DFT results

compound; space group; case; method; remark; result
BiSbSeTe2; Pm, no. 6; atomically thin sheet, layer count 2; LDA; -; cleavage energy 0.44 J/m2
ordered Ta0.5Nb0.5VO5; Pm, no. 6; -; r2SCAN; doubtful; electron effective mass m* 1.49 m_e
wurtzite MgTe; -; (10-10) facet, 4.0 Å thick; HSE06@PBE; -; electron affinity (EA) 2.66 eV
zinc-blende InSb; F-43m, no. 216; germanium at the antimony position (Ge_Sb), substituted fraction x = 1/16; HSEsol; doubtful: the run may have ended in a false, metastable or unconverged electronic or spin state; "total magnetic moment per cell 3 μB; maximum spin magnetic moment on a single atom 0.147 μB"